First-principles data

formula	system	theory	remark	mixing energy relative to isostructural PbSe and PbS sheets [meV/atom]
Pb8Se5S3	nanosheet	DFT-PBEsol	doubtful: the cell and its end members may not have kept one structure	7.545